monoclinic Ag3Cr3SSe2Te3 (space group Cm, no. 8) was studied in GGA-PBEsol, where its total magnetic moment per atom equals 0.75 μ_B/atom.
A (110)-oriented surface of tetragonal Au4Cr (space group I4/m, no. 87) (13.8 Å thick layer) was studied in GGA-PBEsol, where its total magnetic moment per atom equals 0.81 μ_B/atom.